DFT (PBE) predicts that the (010) AlIn3P4 surface (Cm, #8) (4.1 Å thin film) has a specific surface energy of 0.5 J/m2.
r²SCAN+rVV10 predicts that the (11-20) C2Si surface (P3m1, #156) (7.3 Å thin film) has a specific surface energy of 2.7 J/m2.
DFT (PBEsol) gives Al4GaInP6 (C222, #21) an empirically predicted hardness HV of 6.659 GPa, a polycrystalline longitudinal elastic wave velocity vl of 6.727 km s⁻¹, a transverse elastic wave velocity in the polycrystal of 3.753 km s⁻¹ and an elastic Debye temperature θD of 449.9 K.
RPBE+D3 gives Se substituting for Sb (next to 1 Al and 3 Ga) in GaAl2Sb2As (P3m1) (1 in 8) (remark: doubtful) a total spin magnetic moment of the cell of 0.000 Bohr magnetons and a max. atomic spin moment ms of 0.000 Bohr magnetons.